Calculations on rhombohedral AsBi<sub>6</sub>O<sub>12</sub> (No. 148) with DFT-r2SCAN yield an energy of the lowest plasmon mode of 0.82 eV and a transparency bandwidth above the plasmon resonance of 0.00 eV.
Calculations on trigonal BiInIrO<sub>6</sub> (No. 163) with DFT-r2SCAN yield a principal component of the electric field gradient at the iridium site of 4.96 ×10²¹ V/m², an asymmetry parameter η of the Ir EFG tensor of 0.32, a magnitude of C<sub>Q</sub>(Ir) of 97.9 MHz and a frequency of the uppermost Ir NQR line of 49.8 MHz.
With DFT-r2SCAN, we obtain for rhombohedral Ir<sub>3</sub>Sc<sub>2</sub>Si (No. 166) a principal component of the electric field gradient at the iridium site of 25.8 ×10²¹ V/m² and an asymmetry parameter η of the Ir EFG tensor of 0.99.
Calculations on cubic CuCl (110)/tetragonal Si<sub>3</sub>Ge (112) [diamond structure (110)] with r2SCAN+rVV10 yield an interfacial dipole step Δ<sub>dip</sub> of -0.47 eV.
With DFT-r2SCAN, we obtain for La4YN4 (C2/m) a plasma energy of 2.73 eV, an rms Fermi velocity ⟨v_F²⟩^(1/2) of 3.94 ×10⁵ m/s, an interconnect figure of merit ρλ of 27.7 ×10⁻¹⁶ Ω m², a minimum unscreened plasma frequency of 2.31 eV, a maximum plasma energy ħω_p of 3.37 eV and a product of bulk resistivity and mean free path (ρ<sub>0λ</sub>) along the optimal axis of 19.0 ×10⁻¹⁶ Ω m².
Calculations on Cs2Ce4Cu4S9 (C2/m) with DFT-r2SCAN yield a ⟨V<sub>Bader</sub>⟩(Cs) of 35.2 Å^3, a ⟨V<sub>Bader</sub>⟩(Ce) of 20.2 Å^3, a ⟨V<sub>Bader</sub>⟩(Cu) of 14.9 Å^3 and a ⟨V<sub>Bader</sub>⟩(S) of 28.9 Å^3.
Calculations on tetragonal PdPt<sub>6</sub>Rh (No. 123) with r2SCAN + spin-orbit coupling yield a MAE per unit volume of -2.58 MJ/m³ and a magnetic anisotropy energy (MAE) of -1.9 meV per magnetic atom.
Calculations on VMnSi4 (C2/m) with DFT-r2SCAN yield a spin wave stiffness parameter D<sub>sw</sub> of 785 meV Å² and an A<sub>ex</sub> of 3.0 pJ/m.
Calculations on CaIrZn (C2/m) with DFT-r2SCAN yield a principal component of the electric field gradient at the iridium site of -3.36 ×10²¹ V/m² and an asymmetry parameter η of the Ir EFG tensor of 0.84.
With r2SCAN+rVV10, we obtain for CaSn5Te6 (C2/m) (at 300 K) an a-axis κ<sub>ph</sub> within one 100 nm crystallite of 1.0 W/(m K), a grain-interior phonon thermal conductivity parallel to b at 100 nm grain size of 0.94 W/(m K) and a single-grain lattice thermal conductivity κ<sub>l</sub> (c axis, 100 nm grain) of 1.0 W/(m K).
Calculations on P63/mmc Zr2InN(0001) on I-42d SiO2(101) with r2SCAN+rVV10 yield an interface dipole (ID) of 0.27 eV.
Calculations on Ga2Al2As2O9 (Pbam) (at 600 K) with DFT-r2SCAN yield a κ<sub>L</sub>,c of 4.7 W/(m K).
Calculations on amorphous Ge<sub>0.12</sub>Sb<sub>0.22</sub>Se<sub>0.218</sub>S<sub>0.442</sub> with a learned potential yield a mean number of nearest neighbours per atom of 2.489.
With DFT-r2SCAN, we obtain for AgHgRhCl6 (P-31c) a principal component of the electric field gradient at the mercury site of 8.36 ×10²¹ V/m², an asymmetry parameter η of the Hg EFG tensor of 0.00, a magnitude of C<sub>Q</sub>(Hg) of 78.3 MHz and a frequency of the uppermost Hg NQR line of 39.1 MHz.
Calculations on electrons in MgTiSiO5 (Cc) with HSE06 + spin-orbit coupling yield a Seebeck coefficient S at T = 600 K and doping concentration 1e+18 cm⁻³ of -776 μV/K, a Seebeck coefficient S at T = 600 K and doping concentration 1e+19 cm⁻³ of -578 μV/K, a Seebeck coefficient S at T = 600 K and doping concentration 1e+20 cm⁻³ of -381 μV/K and a Seebeck coefficient S at T = 600 K and doping concentration 1e+21 cm⁻³ of -190 μV/K.
With r2SCAN+rVV10, we obtain for 197Au Mössbauer spectroscopy of monoclinic AuBa<sub>2</sub>Sb<sub>2</sub> (No. 12) a quadrupole splitting (QS) at the Au site of 4.18 mm/s, a principal component of the electric field gradient at the gold site of 39.0 ×10²¹ V/m² and an asymmetry parameter η of the Au EFG tensor of 0.27.
With DFT-r2SCAN, we obtain for triclinic Na<sub>2</sub>HPO<sub>4</sub>·H<sub>2</sub>O (No. 2) (T/K = 300) a four-phonon share of heat-carrying phonon scattering in per cent of 14 and a wave-like tunneling share of κ<sub>L</sub> in percent of 28.
With r2SCAN+rVV10, we obtain for 197Au Mössbauer spectroscopy of monoclinic AuSTe<sub>2</sub>Y<sub>4</sub> (No. 10) a quadrupole splitting (QS) at the Au site of -3.34 mm/s, a principal component of the electric field gradient at the gold site of -29.0 ×10²¹ V/m² and an asymmetry parameter η of the Au EFG tensor of 0.73.
Calculations on Sn on the Ga site in orthorhombic Ga<sub>4</sub>O<sub>7</sub>Sn (No. 31) (Wyckoff position 4b at (0.24, 0.68, 0.02), most favourable chemical potential limit for the defect) with r2SCAN with HSE06 band edges yield a ΔH<sub>f</sub> (E<sub>F</sub> = E<sub>VBM</sub> + E<sub>g</sub>/2) of 0.91 eV.
With r2SCAN+rVV10 with HSE06 band edges, we obtain for rhombohedral InSe (0001) with a monoclinic NbSe<sub>3</sub> (001) overlayer (remark: this method failed a lab check: a barrier's change between two metals on one substrate) an electron barrier height of 0.73 eV and a hole barrier height of 0.40 eV.
Calculations on trigonal Ir<sub>2</sub>Mg<sub>6</sub>Rh (No. 164) with DFT-r2SCAN yield a principal component of the electric field gradient at the rhodium site of 0.34 ×10²¹ V/m², a principal component of the electric field gradient at the iridium site of -6.45 ×10²¹ V/m², an asymmetry parameter η of the Ir EFG tensor of 0.00, a magnitude of C<sub>Q</sub>(Ir) of 127 MHz and a frequency of the uppermost Ir NQR line of 63.6 MHz.
With DFT-HSE06, we obtain for the In vacancy in ZB InP (remark: further charges may be stable) a (3−/1+) charge transition level above the VBM of 1.09 eV and a (3−/1+) charge transition level below the CBM of 0.33 eV.
Calculations on Y3Sb5O12 (I-43m) with DFT-r2SCAN yield a hole Fröhlich coupling constant of 7.51.
With DFT-r2SCAN, we obtain for Cs3Ru2OCl10 (I4/mmm) a Néel temperature of 38 K.
With r2SCAN + spin-orbit coupling, we obtain for rhombohedral Ag<sub>3</sub>As<sub>2</sub>K<sub>3</sub> (No. 166) an undoped c-axis Seebeck coefficient at 600 K of 234 μV/K.
With DFT-r2SCAN, we obtain for monoclinic C<sub>3</sub>Ga<sub>3</sub>Mo<sub>2</sub>Nb<sub>4</sub> (No. 15) an energy above the ground-state hull of 42 meV/atom.
With r2SCAN + spin-orbit coupling, we obtain for PdCr6S8 (R-3) a MAE per unit volume of -0.30 MJ/m³ and a magnetic anisotropy energy (MAE) of -0.084 meV per magnetic atom.
Calculations on tetragonal CuFePt<sub>2</sub> (No. 123) with DFT-r2SCAN yield a principal component of the electric field gradient at the platinum site of 12.1 ×10²¹ V/m² and an asymmetry parameter η of the Pt EFG tensor of 0.00.
With DFT-r2SCAN, we obtain for rhombohedral LiSe<sub>2</sub>Tb (No. 166) a hole-polaron mass m<sub>pol</sub> of 2.1 m_e.
With DD-RSH-CAM, we obtain for vanadium at the Ga position in monoclinic ordered AgGaSe<sub>0.5</sub>S<sub>1.5</sub> (No. 5) a (1−/0) charge transition level above the VBM of 2.27 eV and a (1−/0) charge transition level below the CBM of 0.27 eV.
Calculations on an ErSi contact to InAlP<sub>2</sub> (001) with r2SCAN with HSE06 band edges (remark: this method failed a lab check: a barrier's change between two contacts on one III–V crystal; this method failed a lab check: a barrier's change between two nitrides or other such compounds on Si or Ge; 4f levels left out) yield an electron barrier height of 0.95 eV and a hole barrier height of 1.28 eV.
With r2SCAN + spin-orbit coupling, we obtain for SrMnAl4 (Pmma) a Mn orbital magnetic moment (spin quantization axis along c) of 0.020 μ_B and a Mn orbital moment for magnetization along the b axis of 0.020 μ_B.